Al2 Mg1 Se4 in R3̄m, two-dimensional structure, 1 layer by HSE06+D3 -> conduction band minimum below the vacuum level 3.17 eV
PdSeI2 in P-1, (010) surface, 12.8 Å film by DFT-PBEsol -> γ_surf 0.43 J m⁻²
Ga1 Mg2 in P31c, silicon substituting for gallium (Si_Ga) (9-fold site), 1 in 18 by DFT (LDA) (remark: doubtful: it includes the strain energy of another functional's geometry) -> substitution energy E_sub 0.31 eV
(100)-oriented Al1 Rh2 Ta1 surface in I4/mmm, 6.1 Å film by DFT-HSE06 (remark: doubtful: it includes the strain energy of another functional's geometry) -> γ_surf 2.63 J m⁻²
(112̄0)-oriented Mo1 N2 Ta1 surface in P6̄m2, 4.3 Å film by PBEsol+DMFT -> highest long-lived on-site d-electron moment in the paramagnetic (PM) phase 0.220 μ_B, largest instantaneous d-shell magnetic moment 1.752 μ_B, quasi-particle mass in units of the bare band mass 1.124
(010)-oriented Cd2 S2 Te1 Zn1 surface in Cm, 8.3 Å film by DFT (LDA) -> conduction band minimum below the vacuum level 4.33 eV
Ba1 Pt1 Zn3 in Cmc2₁ by MS-PBEl -> near-Fermi-level density of states (DOS, window half-width ≈ 0.2 eV) 0.512 states/eV per atom
RhSi2 in C2/m, Ni substituting for Rh, 1 in 12 by DFT-r2SCAN -> substitution energy E_sub 0.53 eV
Pd5 Zr3 in P4/mmm, neutral antisite zirconium on the palladium sublattice (Zr_Pd) (site 2 of 3), 32-atom cell, Zr-rich by r2SCAN+SOC (remark: doubtful: it includes the strain energy of another functional's geometry) -> ΔEf 1.16 eV
Mo3 V5 in P4/mmm by HISS -> theoretical band-gap energy 0.00 eV
(100)-oriented Hf2 In3 Ti4 surface in C2/m, 6.9 Å film by DFT-HSE06 (remark: doubtful: it includes the strain energy of another functional's geometry) -> γ_surf 1.73 J m⁻²
(112̄0)-oriented As2 Hg1 K2 Na2 surface in R3̄m, 8.0 Å film by HISS -> ionisation energy 3.43 eV
Br1 H8 I1 Sb2 in P4mm by vdW-DF-C09 -> G_VRH 10.76 GPa, VRH Young's modulus 27.91 GPa, frequency of the highest optical mode at Γ in the computed cell 1858 cm^-1, mixing enthalpy with respect to P4/nmm SbH₄Br and P4/nmm SbH₄I 6.161 meV atom⁻¹, polycrystalline Poisson's ratio ν (Hill average) 0.296
Y6MnAs2 in P-62m, (10-10) surface, 13.5 Å film by DFT-PBEsol -> electron work function 3.01 eV
Na3BS3 in C2/c, neutral Na vacancy (site 1 of 2), 28-atom cell by DFT-PBEsol -> net spin magnetization integrated over the cell 1 μ_B, largest single-site spin moment (m_max) 0.086 μ_B
Cd1 Pb1 S4 Sn2 in Imma by DFT-r2SCAN (remark: doubtful: it includes the strain energy of another functional's geometry) -> formation energy from the elements -0.51 eV atom⁻¹
(101)-oriented Ag2 Br4 Hg1 surface in I4̄2m, 16.1 Å film by r2SCAN+SOC -> conduction band minimum below the vacuum level 5.01 eV
MgY2Ag5 in I4/mmm by HISS -> near-Fermi-level density of states (DOS, window half-width ≈ 0.4 eV) 0.417 states/eV per atom
B1 Ru3 Ta1 in Pm3̄m, neutral antisite ruthenium on the boron sublattice (Ru_B), 40-atom cell by SG4 -> near-Fermi-level density of states (DOS, window half-width ≈ 0.4 eV) 0.492 states/eV per atom
(110)-oriented Ge1 Rh2 Si1 Sr1 surface in P4/nmm, 6.3 Å film by DFT-HSE06 -> electron work function 3.55 eV
ramsdellite TiO₂ in Pnma, gold substituting for titanium (Au_Ti), 1 in 8 by SevenNet-0 (machine-learned potential) -> substitution energy E_sub 9.86 eV
Hf1 Pd3 in Pm3̄m, neutral antisite palladium on the hafnium sublattice (Pd_Hf), 32-atom cell by DFT-r2SCAN (remark: doubtful) -> near-Fermi-level density of states (DOS, window half-width ≈ 0.4 eV) 0.288 states/eV per atom
Ga7AlAs2Sb6 in Cm, neutral As vacancy (next to 4 Ga), 32-atom cell, from the pure elements by vdW-DF (remark: doubtful: it includes the strain energy of another functional's geometry) -> ΔEf 1.88 eV
Li7AuN2 in Cmmm by DFT-HSE06 -> theoretical width of the largest electronic gap close to EF 0.367 eV, theoretical E_gap (HOMO-LUMO) 0.367 eV
Cu1 Pd1 V3 in I4mm by DFT-PBEsol (remark: without LO-TO splitting) -> top zone-centre optical mode 316 cm^-1
TiPd in P21/m, (010) surface, 6.8 Å film by DFT-PBEsol -> γ_surf 2.06 J m⁻²
LaRhPdP2 in P4/nmm, (100) surface, 6.3 Å film by DFT-HSE06 -> near-Fermi-level density of states (DOS, window half-width ≈ 0.2 eV) 0.415 states/eV per atom
C3 Ge1 Sn1 in Imm2 by DFT-PBEsol (remark: doubtful: it relaxed to a cell whose proportions differ from the given one's by over 8%) -> near-Fermi-level density of states (DOS, window half-width ≈ 0.4 eV) 0.169 states/eV per atom
Ba1 Mg6 Zn4 in P6̄m2, copper substituting for zinc (Cu_Zn) (8-fold site), 1 in 12 by DFT-HSE06 -> substitution energy E_sub 0.23 eV
Rb2AsOF5 in I4mm by SevenNet-l3i5 (machine-learned potential) -> G_VRH 6.43 GPa, VRH Young's modulus 16.72 GPa, single-crystal elastic constant C11 22.96 GPa, single-crystal elastic constant C12 10.17 GPa, single-crystal elastic constant C13 9.70 GPa, single-crystal elastic constant C33 20.87 GPa
Co1 Fe1 Ni3 in I4mm by DFT-HSE06 (remark: doubtful: it includes the strain energy of another functional's geometry) -> formation energy from the elements -0.05 eV atom⁻¹
Au1 Ca1 In2 in Cmcm, sodium substituting for calcium (Na_Ca), 1 in 8 by DFT-r2SCAN -> near-Fermi-level density of states (DOS, window half-width ≈ 0.4 eV) 0.311 states/eV per atom